| compound | space group | system | functional | result | observed |
|---|---|---|---|---|---|
| Bi2B3O6(BO3) | C2 | - | r2SCAN+rVV10 | ρ 5.98 g/cm^3; ΔE vs. competing phases 76 meV atom⁻¹; cohesive energy of the solid 5.92 eV/atom | - |
| AuTaF8 | P-1 | - | r2SCAN+rVV10 | ρ 6.47 g/cm^3; ΔE vs. competing phases 32 meV atom⁻¹; cohesive energy of the solid 4.45 eV/atom | - |
| Cs2ScGaBr6 | Fm-3m | - | r2SCAN+rVV10 | ρ 4.10 g/cm^3; cohesive energy of the solid 3.52 eV/atom | - |
| uranium trioxide | P6/mmm | - | r2SCAN+U | ρ 8.76 g/cm^3; ΔE vs. competing phases 166 meV atom⁻¹ | UO3 (UO3(I), hexagonal, P-3m1): density 8.34 g/cm³ (calculated from X-ray cell, X-ray diffraction) |
| In2TiBr6 | Fm-3m | - | r2SCAN+rVV10 | ρ 4.74 g/cm^3; ΔE vs. competing phases 22 meV atom⁻¹; cohesive energy of the solid 3.21 eV/atom | - |
| alpha-ThSi2-type lanthanum disilicide | I4_1/amd | NM calculation | r²SCAN | ρ 4.94 g/cm^3; cohesive energy of the solid 5.13 eV/atom; total density of states (TDOS) at EF 0.445 per eV per atom | LaSi2 (tetragonal, I41/amd): density 5.14 g/cm³ (theoretical density) |
| potassium hexabromoplatinate(IV) | R-3 | - | r2SCAN+rVV10 | ρ 4.69 g/cm^3; ΔE vs. competing phases -91 meV atom⁻¹; cohesive energy of the solid 3.02 eV/atom | K2PtBr6 (Fm-3m): density 4.54 g/cm³ |
| Mn2MoO5 | I41/amd | - | r2SCAN+U+rVV10 | ρ 4.23 g/cm^3 | - |
| AgBeBO3 | P1 | - | r2SCAN+rVV10 | ρ 5.01 g/cm^3; cohesive energy of the solid 5.69 eV/atom | - |
| KMn(CO3)F | P-6c2 | - | r²SCAN | ρ 3.01 g/cm^3; ΔE vs. competing phases -10 meV atom⁻¹; cohesive energy of the solid 5.12 eV/atom | - |
| YBe2Si2 | I4/mmm | - | r²SCAN | ρ 3.67 g/cm^3; ΔE vs. competing phases 126 meV atom⁻¹; cohesive energy of the solid 4.55 eV/atom; total density of states (TDOS) at EF 0.33 per eV per atom | - |
| Th2Os2I | P6_3/mmc | - | r2SCAN+rVV10 | ρ 11.59 g/cm^3; ΔE vs. competing phases 135 meV atom⁻¹; cohesive energy of the solid 6.78 eV/atom; total density of states (TDOS) at EF 0.88 per eV per atom | - |
| strontium tetraborate | Pmn2_1 | - | r²SCAN | ρ 4.01 g/cm^3; ΔE vs. competing phases -24 meV atom⁻¹; cohesive energy of the solid 6.69 eV/atom | density 4.01 g/cm³ (orthorhombic, single crystal) |
| Zr2RuPtSb2 | I-42d | - | r²SCAN | ρ 9.41 g/cm^3; ΔE vs. competing phases -155 meV atom⁻¹; cohesive energy of the solid 5.77 eV/atom | - |
| FeNiAs | P4/nmm | - | r²SCAN | ρ 8.11 g/cm^3; ΔE vs. competing phases 80 meV atom⁻¹; cohesive energy of the solid 4.18 eV/atom; total density of states (TDOS) at EF 0.26 per eV per atom | - |
| lithium hexafluorophosphate | R-3 | - | r²SCAN | ρ 2.95 g/cm^3; ΔE vs. competing phases -73 meV atom⁻¹; cohesive energy of the solid 4.24 eV/atom | density 2.84 g/cm³ |
| nickel antimony sulfide | P2_13 | - | GGA-PBE | ρ 6.67 g/cm^3; ΔE vs. competing phases -20 meV atom⁻¹; cohesive energy of the solid 3.82 eV/atom; total density of states (TDOS) at EF 0.45 per eV per atom | density 6.793 g/cm³ (ullmannite, calculated from unit cell, X-ray cell) |
| iron oxychloride | Pmmn | - | r²SCAN | ρ 3.52 g/cm^3; ΔE vs. competing phases -2 meV atom⁻¹; cohesive energy of the solid 4.36 eV/atom | density 3.606 g/cm³ (single crystal, X-ray density) |
| Sn2Sb2Te5 | P-3m1 | - | r2SCAN+rVV10 | ρ 6.39 g/cm^3; ΔE vs. competing phases 1 meV atom⁻¹; cohesive energy of the solid 2.98 eV/atom | - |
| Zr2TiAl4Si3 | Amm2 | - | GGA-PBE | ρ 4.21 g/cm^3; ΔE vs. competing phases 22 meV atom⁻¹; cohesive energy of the solid 5.05 eV/atom; total density of states (TDOS) at EF 0.38 per eV per atom | - |
| RbV2S2F | P4/mmm | - | r²SCAN | ρ 3.71 g/cm^3; cohesive energy of the solid 4.51 eV/atom | - |
| CsSrBrCl2 | Pnma | - | GGA-PBE | ρ 3.33 g/cm^3; ΔE vs. competing phases 20 meV atom⁻¹; cohesive energy of the solid 3.54 eV/atom | - |
| CoTl8O | R-3m | - | r²SCAN | ρ 10.99 g/cm^3; ΔE vs. competing phases 76 meV atom⁻¹; cohesive energy of the solid 2.59 eV/atom; total density of states (TDOS) at EF 0.42 per eV per atom | - |
| Mg2VF6 | P4_2/mnm | - | r2SCAN+U | ρ 3.46 g/cm^3; ΔE vs. competing phases 4 meV atom⁻¹ | - |